Simulation summary

We ran r²SCAN+rVV10 on LiBiO3 (R-3) and found that its density is 7.19 g cm⁻³, its E_compound − E_competing phases is 52 meV per atom and its cohesion energy is 3.89 eV atom⁻¹.